Crystal & Case & Functional & Remark & Result \\
\hline
reduced-density amorphous InGaZnO4 (ρ = 5.53 g cm⁻³) & In atom (with a share of the trapped electrons; neighbours O at 2.18, 2.20, 2.29, 2.33 and 2.41 Å; nearest metal In at 3.11 Å; 1.89 Å from the defect) at an O vacancy with one H 2.6 Å away (charge -1; as H on metal; the missing O was bonded to 2 In and 1 Zn; the metals nearest to the vacant site are In at 1.5 Å, In at 1.9 Å, Zn at 3.3 Å, Zn at 3.4 Å and Zn at 3.5 Å) & LAK ΔSCF on r2SCAN geometries & not checked against measurements; a learned potential made the glass; the structure isn't a minimum in HSE06; metals trap two of the electrons, and in HSE06 such forms are almost never as stable as charge +1; without the cell's charged background, about 0.2 eV higher per unit of positive charge & core-level In 3d binding-energy shift (relative to its element's mean in the defect-free film) 0.07 eV \\
amorphous Al2O3 on amorphous In3GaZn2O8 & In atom (bonded to 5 O at 2.00 to 2.36 Å; 2.2 Å from the defect's centre; 0.2 Å into the amorphous Al2O3 from the interface) at an O vacancy (charge +2; 1.1 Å into the amorphous In3GaZn2O8 from the interface) in a stack & PBEsol ΔSCF on HSE06 geometries & atoms' shifts narrowly missed their lab check; one small model of the interface; includes a wider rearrangement of the stack; includes this model's interface dipole & core-level In 3d binding-energy shift (relative to the mean line inside the amorphous In3GaZn2O8 without the defect) 0.92 eV; initial-state part of the In 3d shift (relative to the mean line inside the amorphous In3GaZn2O8 without the defect) 0.80 eV; final-state (screening) part of the In 3d shift (relative to the mean line inside the amorphous In3GaZn2O8 without the defect) 0.12 eV \\
a-InZnO (In:Zn = 5:1) & In atom (neighbours O at 2.09, 2.15, 2.21, 2.24, 2.26 and 2.45 Å; nearest metal In at 3.15 Å; 2.52 Å from the defect) at an O vacancy (charge +2; the missing O was bonded to 3 In; nearest metals In at 2.3 Å, In at 2.5 Å, In at 3.2 Å, In at 3.6 Å and In at 3.7 Å) & LAK ΔSCF on r2SCAN geometries & not checked against measurements; a learned potential made the glass; includes a lasting rearrangement of the glass; without the cell's charged background, about 0.2 eV higher per unit of positive charge & core-level In 3d binding-energy shift (relative to its element's mean in the defect-free film) 0.31 eV \\
In-Ga-Zn oxide (amorphous, 3:1:1 metal atomic ratio) & In atom (neighbours O at 2.09, 2.12, 2.14 and 2.21 Å; H at 1.75 Å; nearest metal Ga at 3.11 Å; 1.75 Å from the defect) at an O vacancy with one H 2.2 Å away (charge -1; as H on metal; the missing O was bonded to 4 In; the metals nearest to the vacant site are In at 1.8 Å, In at 2.0 Å, In at 2.4 Å, In at 2.6 Å and In at 3.7 Å) & r2SCAN ΔSCF & not checked against measurements; a learned potential made the glass; it may ionize in a larger cell; metals trap two of the electrons, and in HSE06 such forms are almost never as stable as charge +1; without the cell's charged background, about 0.2 eV higher per unit of positive charge & core-level In 3d binding-energy shift (relative to its element's mean in the defect-free film) -0.14 eV \\